K3ClI2 [P-3m1] / MACE-MPA-0 (machine-learned potential) / elastic stiffness coefficient c44 8.93 GPa / Hill-averaged Poisson ratio 0.277 / longitudinal wave speed c_L in a polycrystal 2.832 km/s / S-wave velocity of the polycrystalline material 1.573 km/s / θ_D from elastic constants 151.2 K
Al₂Ga₂InP₅ [#44] / DFT (LDA) / length of lattice vector a 3.887 Å / b-axis length 3.891 Å / lattice parameter c 27.53 Å / ρ 3.694 g/cm^3 / mean distance to the closest neighbouring atom 2.367 Å / shortest Al–X distance (X in the first shell) 2.351 Å
FeBaCO₂ [#123] / SevenNet-0 (machine-learned potential) / shear modulus (VRH average) 45.15 GPa / Young's modulus (Voigt–Reuss–Hill average) 119.6 GPa / elastic stiffness coefficient c11 143.9 GPa / elastic stiffness coefficient c12 115.6 GPa / elastic stiffness coefficient c13 51.01 GPa / elastic stiffness coefficient c33 319.8 GPa
alpha-SnO [P4/nmm] / DFT (LDA) / ΔH_f -1.4 eV per atom; vs expt.: formation enthalpy = -280.71 kJ/mol, or -1.4547 eV/atom (tetragonal, 298 K)
B2 CdCa / DFT-PBEsol / N(E) within ~0.4 eV of E_F 0.661 states/eV per atom
TiWCN [P3], at 10 GPa / DFT-PBE / length of lattice vector a 5.086 Å / lattice parameter c 5.653 Å / ρ 10.14 g/cm^3 / mean distance to the closest neighbouring atom 2.026 Å / shortest Ti–X distance (X in the first shell) 2.110 Å / distance from titanium to the furthest atom in its first coordination sphere 2.136 Å
Fe₂SrP₄O₁₄ [#2], non-spin-polarized / PBE+U (remark: doubtful: it includes the strain energy of another functional's geometry) / energy difference E − E(FM start) 3286 meV per Fe atom
GaP [#166], at a pressure of 4 GPa / DFT-PBE / CBM effective mass 0.28 mₑ; vs expt.: GaP (F-43m): electron mass = 0.25 m_e (n-type, cyclotron mass, B along [100], pulsed-field cyclotron resonance)